{"formula": "orthorhombic potassium trithionate(011) slab", "sg": "Pnma, No. 62", "xc": "r²SCAN", "ionization energy [eV]": 5.60}
{"formula": "monoclinic Ge2Te3", "sg": "C2/m, No. 12", "xc": "G0W0 with spin-orbit coupling", "calculated band gap [eV]": 1.39}
{"formula": "orthorhombic ORuZr3", "sg": "Cmcm, No. 63", "xc": "r²SCAN", "calculated band gap [eV]": 0.00}
{"formula": "CaCu2V2O8", "sg": "P21/c", "xc": "r2SCAN+U", "density [g/cm³]": 3.89, "energy above competing phases [meV/atom]": 17}
{"formula": "orthorhombic Co3Sn2", "sg": "Pnma, No. 62", "xc": "r²SCAN", "density [g/cm³]": 9.00, "energy above competing phases [meV/atom]": 96, "cohesive energy [eV/atom]": 4.04, "states at Fermi level [per eV per atom]": 0.63}
{"formula": "trigonal AgF3Li2", "sg": "P-3m1, No. 164", "xc": "r2SCAN+rVV10", "shear modulus [GPa]": 22, "Young's modulus [GPa]": 60}
{"formula": "rhombohedral Co2Cu3Ni6", "sg": "R-3m, No. 166", "xc": "r²SCAN", "bulk modulus [GPa]": 206}
{"formula": "cubic F2Hg3S2", "sg": "I213, No. 199", "xc": "r2SCAN+rVV10", "density [g/cm³]": 8.83, "energy above competing phases [meV/atom]": -61, "cohesive energy [eV/atom]": 2.37, "expt.": "density = 8.64 g/cm³ (powder, pycnometry)"}
{"formula": "D019 GaMn3", "xc": "r²SCAN", "shear modulus [GPa]": 62, "Young's modulus [GPa]": 149}
{"formula": "orthorhombic BNa2O3Rb", "sg": "Pmmn, No. 59", "xc": "diffusion Monte Carlo on cohesion (with LDA's fixed nodes)", "cohesive energy by diffusion Monte Carlo [eV per atom]": 4.68}
{"formula": "rhombohedral MoNaO2", "sg": "R-3m, No. 166", "xc": "r2SCAN+U", "largest atomic moment [μB]": 1.76, "magnetisation [T]": 0.00, "lead of parallel spins over the best other order [meV per magnetic atom]": -121}
{"formula": "orthorhombic Co2YZn10", "sg": "Fmmm, No. 69", "xc": "r²SCAN", "largest atomic moment [μB]": 1.56, "magnetisation [T]": 0.18, "size of the spin polarisation at Fermi level [%]": 10, "lead of parallel spins over the best other order [meV per magnetic atom]": 11}
{"formula": "trigonal BiInTe", "sg": "P-3m1, No. 164", "xc": "r2SCAN+rVV10", "net magnetic moment [μB/atom]": 0.00}
{"formula": "hausmannite (manganese(II,III) oxide)", "xc": "spin-polarised G0W0@HSE06", "margin from the conduction edge up to the lowest empty d level by G0W0 from HSE06 [eV]": 0.00}
{"formula": "tetragonal B2CoTa2(201) slab", "sg": "P4/mbm, No. 127", "xc": "r²SCAN", "work function [eV]": 4.58}
{"formula": "Mn2SiB2", "sg": "Cmmm", "xc": "PBEsol+DMFT at 600 K with a fixed double counting", "magnetic ions' share of the states at the poorer edge of the gap by DMFT, taken as 0 if there is no gap or a wide band sets it [%]": 0.00, "mean lasting moment of the Mn atoms by DMFT [μB]": 0.98}